| Crystal | System | Functional | Remark | C_Q(¹⁷O) [MHz] |
|---|---|---|---|---|
| amorphous InGaZnO4 | O atom (bonded to 1 In, 1 Ga and 1 Zn; 2.84 Å from the defect) at interstitial H (charge -1; as H on metal; nearest metals In at 1.8 Å, In at 2.0 Å, Ga at 2.7 Å, Zn at 2.7 Å and Zn at 3.0 Å) | LAK on r2SCAN geometries | such values missed their lab check; a learned potential made the glass; usually not the lowest form at this charge; includes a lasting rearrangement of the glass | 4.37 |